According to r²SCAN+rVV10, the band of the umbrella of SnH3 bonded to Si (one mode per cell) at the reacting site after the step SnH4(g) → SnH3* + H* (at the two atoms of one dimer (bare Si and bare Si)) on adsorbate-free Si(001)-(2x1) (A<sub>cell</sub> = 2.4 nm²) (remark: not checked against measurements; this method's intensities are noisy on Si and Ge, and weak ones by twofold or more; the product may have lower forms) has an IR intensity per cell with the field normal to the surface of 110 km/mol.
According to rev-vdW-DF2, the band of the C-C stretch of CH bonded to two C and Ru (mixed with the bend of CH bonded to two C and Ru; the higher in wavenumber of 2 such; one mode per cell) at the reacting site after the step O-H* + Ru(EtCp)(dmpd) → O-Ru(EtCp)* + Hdmpd (dmpd = 2,4-dimethylpentadienyl) on α-cristobalite SiO2(101) with 4.9 single silanols per nm² (1.6 nm² cell) (remark: not checked against measurements; the product may have lower forms) has an IR intensity per cell with the field normal to the surface of 1.1 km/mol.